First-principles data

DFT-HSE06 run on Ba4Pd5Rh3Cd4 in Cm (remark: doubtful: it includes the strain energy of another functional's geometry) finished: ΔH_mix relative to BaPd2Cd (Pmmn) and BaRh2Cd (Pmmn) = 26.66 meV atom⁻¹